r2SCAN predicts that cubic Ce6Mg23Si (Fm-3m, no. 225) has a Ce 5d projected DOS at the Fermi level (states/eV per Ce atom) of 1.33, a Ce 4f projected DOS at the Fermi level (states/eV per Ce atom) of 0.40 and a Si 3p projected DOS at the Fermi level (states/eV per Si atom) of 0.14. r2SCAN+U predicts that triclinic CrSn(BO3)2 (P-1, no. 2) has a bulk elastic modulus of 144 GPa. r2SCAN gives orthorhombic Ti3PtN (Imma, no. 74) a 3d orbital population per Ti atom (occupied states) of 2.7, a mean energy of the filled titanium 3d states measured from the Fermi level of -2.49 eV, a 5d orbital population per Pt atom (occupied states) of 8.8, a mean energy of the filled platinum 5d states measured from the Fermi level of -4.10 eV, a 2p orbital population per N atom (occupied states) of 4.2 and a mean energy of the filled nitrogen 2p states measured from the Fermi level of -5.55 eV. r2SCAN gives rhombohedral Ac6BiO12 (R-3, no. 148) a TC of 76 K, a mean-field ordering temperature of 109 K, a ΘCW of 109 K and an energy width of the spin-wave spectrum of 704 meV. r2SCAN predicts that SrCaGaSn (Amm2) has an average volume per atom of 30.7 Å3/atom. r2SCAN predicts that monoclinic KPuO(PO4) (C2/c, no. 15) has a hole eff. mass (c direction) of 2.1 m0. r2SCAN predicts that trigonal Ta3MoCr8 (P3m1, no. 156) has an avg. Bader charge (Ta) of 0.76 e, an avg. Bader charge (Mo) of -0.02 e and an avg. Bader charge (Cr) of -0.28 e. r2SCAN+rVV10 gives monoclinic La4BiTe2Se (P2/m, no. 10) a main component Vzz of the EFG tensor at Bi of 1.96 ×10²¹ V/m², an EFG asymmetry (Bi) of 0.57, an absolute value of the nuclear quadrupole coupling constant of bismuth of 20.0 MHz, a highest NQR transition frequency for Bi of 3.24 MHz, a main component Vzz of the EFG tensor at Se of -1.03 ×10²¹ V/m² and an EFG asymmetry (Se) of 0.08. r2SCAN shifted to the HSE06 gap predicts that Ba3Ga10GeO20 (C2/m) has a refractive index for 589 nm light polarised at an angle of 15° to the a-axis of 1.81, a nb(589 nm) of 1.82 and an index of refraction at 589 nm for light polarized 33° from the c-axis of 1.83. r2SCAN+rVV10 gives monoclinic Bi3Se2S2 (C2/m, no. 12) (remark: metallic, and in good metals electrons carry most of the heat) a bulk-to-shear modulus ratio of 4.86, a longitudinal elastic wave velocity (vl) of 2.66 km/s, a transverse acoustic velocity of 1.07 km/s, a mean sound velocity vm of 1.21 km/s, a Debye temperature θD of 117 K and a minimum lattice thermal conductivity κ_min of 0.28 W m-1 K-1. r2SCAN predicts that hexagonal Sc4InN3 (P63/mmc, no. 194) has an absorptive part of the interband relative permittivity at 0.5 eV of 12, an absorptive part of the interband relative permittivity at 0.75 eV of 9.9, an absorptive part of the interband relative permittivity at 1 eV of 22, an absorptive part of the interband relative permittivity at 1.25 eV of 20, an absorptive part of the interband relative permittivity at 1.5 eV of 15 and an absorptive part of the interband relative permittivity at 2 eV of 7.4. r2SCAN+U gives orthorhombic PbCdMn2F8 (Cmmm, no. 65) a formation energy from the elements of -2.69 eV/atom.